Simulation summary

| compound | symmetry | case | theory | remark | result |
|---|---|---|---|---|---|
| antiperovskite Sc₃InN | - | dilute N-site O | DFT-r2SCAN | - | heat of solution at saturation 0.00 eV; change of volume -1.1 Å³ per solute atom |
| Y₂BiO₂ | No. 139 | isolated Co solute atom | DFT-r2SCAN | it replaces Bi | heat of solution at saturation 2.28 eV; change of volume 8.3 Å³ per solute atom; solute moment 2.0 μB |
| WRu₃ | No. 187 | isolated Cu solute atom | DFT-r2SCAN | it replaces W | heat of solution at saturation -0.04 eV; change of volume -4.3 Å³ per solute atom |
| CsCl-type HfRh | - | isolated Ba solute atom | DFT-r2SCAN | it replaces Hf | heat of solution at saturation 2.08 eV; change of volume 16.5 Å³ per solute atom |
| WC-type molybdenum mononitride | - | isolated S solute atom | DFT-r2SCAN | it replaces N | heat of solution at saturation 1.97 eV; change of volume 9.1 Å³ per solute atom |
| SrRu₂P₂ | No. 139 | isolated Al solute atom | DFT-r2SCAN | it replaces P | heat of solution at saturation 0.56 eV; change of volume 3.0 Å³ per solute atom |
| titanium trialuminide | No. 139 | isolated Rh solute atom | DFT-r2SCAN | it replaces Ti | heat of solution at saturation 0.75 eV; change of volume -4.9 Å³ per solute atom |
| L12 trinickel silicide | - | isolated Pd solute atom | DFT-r2SCAN | it replaces Ni | heat of solution at saturation 0.75 eV; change of volume 5.5 Å³ per solute atom |